Calculated properties

ScCo (Pm-3m) by DFT-r2SCAN → highest spin moment of any atom 1.033 Bohr magnetons
YBiSb4O8BrCl (I4mm) by DFT-PBEsol → hole effective mass mh* harmonically averaged over directions 0.705 m0, arithmetic mean of the Voigt and Reuss shear moduli 43.82 GPa, E_Hill 111.3 GPa, highest Γ-point phonon frequency of the simulation cell 529.9 1/cm, formation energy referenced to the I4/mmm phases of Bi2Sb4O8BrCl and Y2Sb4O8BrCl 3.240 meV per atom, νH 0.270
Mg8O2AsS5 (P1), close pair by HSEsol → theoretical largest energy gap near the Fermi level 2.110 eV, theoretical E_LUMO − E_HOMO 2.110 eV
SiS2 (C2), point defect Al_{Si} (site 1 of 2), 1 in 16 by DFT-HSE06 → theoretical largest energy gap near the Fermi level 3.490 eV, theoretical E_LUMO − E_HOMO 0.000 eV
SrTl(110) slab (Pm-3m), 11.4 Å film by DFT-r2SCAN → surface energy 0.55 J m⁻²
L12 TaCo3 (Pm-3m), Mg substituting for Ta, 1 in 8 by r2SCAN+SOC → substitutional energy 2.31 eV
Mg2PdAu8(001) slab (C2/m), 12.4 Å film by DFT-HSE06 (remark: doubtful: it includes the strain energy of another functional's geometry) → surface energy 1.06 J m⁻²
CuSi2P3 (Cm) by DFT-r2SCAN → lattice parameter a 6.432 Å, lattice constant b 11.03 Å, c 3.683 Å, density 3.296 g/cm3, mean NN distance 2.235 Å, mean nearest-neighbour (NN) distance of copper for a coordination number of 4 2.260 Å
Zr2TiNbN4 (P4mm), neutral Ti vacancy, 32-atom cell, from the pure elements by DFT-r2SCAN (remark: doubtful) → E_f 2.33 eV
ordered LaIn0.25Ga0.75 (R-3m) by DFT-r2SCAN → average DOS within approximately ±0.2 eV of the Fermi level 0.486 states/eV per atom
Ga2Se2Te (Cc), neutral point defect V_{Te}, 40-atom cell, from the pure elements by DFT-r2SCAN (remark: doubtful: it includes the strain energy of another functional's geometry) → E_f 2.38 eV
Ti2S3 (P-31c), neutral Ti vacancy (site 3 of 3), 40-atom cell by DFT-r2SCAN → average outward displacement of the defect's nearest neighbors 0.011 Å, maximum host-atom displacement Δr_max 0.203 Å
Rh3NiAl6(11-20) slab (P3m1), 8.2 Å film by WC (remark: doubtful: it includes the strain energy of another functional's geometry) → surface energy 1.84 J m⁻²
MgHg2SSe2 (Cmc21), point defect Bi_{Hg}, 1 in 12 by DFT (LDA) → theoretical largest energy gap near the Fermi level 0.467 eV, theoretical E_LUMO − E_HOMO 0.000 eV
BaNi2Si (Pmmn), (100) surface, 10.0 Å film by DFT-r2SCAN → average DOS within approximately ±0.2 eV of the Fermi level 0.570 states/eV per atom
FeCo2Ni (P4mm) by MEAM (force field) → elastic modulus C44 88.35 GPa, νH 0.329, longitudinal sound speed in the polycrystalline material 5.864 km s⁻¹, transverse sound velocity vt of the polycrystalline aggregate 2.962 km s⁻¹, elastic Debye temperature θD 441.1 K